| formula | symmetry | system | method | result |
|---|---|---|---|---|
| Ir7Ga | Fm-3m | Al substituting for Ga, 1 in 4 | r2SCAN meta-GGA | length of lattice vector a 7.679 angstrom; doped-site bond distance d_avg, averaged over the 12 nearest neighbours 2.707 angstrom; ΔV/V (per-atom volumes) -0.135 % |
| MoSSe | - | free-standing 2D crystal | r2SCAN meta-GGA | length of lattice vector a 3.250 angstrom; separation of the outermost nuclei along the surface normal 3.207 angstrom |